compound & space group & system & method & remark & result \\
\hline
BaRu2Ge2 & Fddd & (100) surface, 9.5 Å film & AM05 & - & electronic DOS in a window of about ±0.2 eV centered on the Fermi energy 0.830 states/eV per atom \\
(11-20)-oriented HfZrPd$_4$In$_2$ surface & P-6m2 & 8.9 Å thick film & PBEsol & - & electronic DOS in a window of about ±0.2 eV centered on the Fermi energy 0.720 states/eV per atom \\
NiAg$_2$Zn$_5$ & I4/mmm & - & r²SCAN & - & electronic DOS in a window of about ±0.2 eV centered on the Fermi energy 0.271 states/eV per atom \\
YCoRuGe2 & I-4m2 & (100) surface, 4.0 Å film & r²SCAN & - & electronic DOS in a window of about ±0.2 eV centered on the Fermi energy 0.460 states/eV per atom; electron spin polarization in an energy window around E$_F$ -34.45 % \\
ScZr$_2$N$_3$ & - & (10-10) thin film, approximately 11 Å thick, {211} in cubic notation, with carbon replacing the outermost nitrogen & BEEF-vdW & - & electronic DOS in a window of about ±0.2 eV centered on the Fermi energy 0.500 states/eV per atom \\
L21 ZrNi$_2$In & - & - & MS-PBEl & - & electronic DOS in a window of about ±0.2 eV centered on the Fermi energy 0.783 states/eV per atom; mean Fermi velocity ⟨v$_F$⟩ 3.514 10⁵ m/s \\
(100)-oriented ZrTi$_2$Nb$_6$ surface & C2/m & 9.6 Å thick film & PBEsol & - & electronic DOS in a window of about ±0.2 eV centered on the Fermi energy 1.366 states/eV per atom \\
(110)-oriented Ti$_5$Fe$_4$Rh surface & P4/mmm & 4.2 Å thick film & r²SCAN & doubtful & electronic DOS in a window of about ±0.2 eV centered on the Fermi energy 0.870 states/eV per atom; electron spin polarization in an energy window around E$_F$ -35.91 %; maximum local spin moment 2.550 μ_B \\
CaMg$_5$Y$_4$ & P4/mmm & - & PBEsol & - & electronic DOS in a window of about ±0.2 eV centered on the Fermi energy 1.091 states/eV per atom; G$_{VRH}$ 21.24 GPa; VRH-averaged elastic modulus E 54.01 GPa; elastic stiffness constant C$_{11}$ 52.44 GPa; elastic stiffness constant C$_{12}$ 32.70 GPa; elastic stiffness constant C$_{13}$ 33.39 GPa \\
(110)-oriented ZrIrCoZn surface & F-43m & 8.7 Å thick film & HISS+SOC & - & electronic DOS in a window of about ±0.2 eV centered on the Fermi energy 0.289 states/eV per atom \\
Sc3Pd2 & P4/mmm & (110) surface, 6.9 Å film & PBEsol & - & electronic DOS in a window of about ±0.2 eV centered on the Fermi energy 1.026 states/eV per atom \\
(10-10)-oriented MgSc$_3$In$_2$ surface & P-3m1 & 12.9 Å thick film & LDA & - & electronic DOS in a window of about ±0.2 eV centered on the Fermi energy 1.014 states/eV per atom \\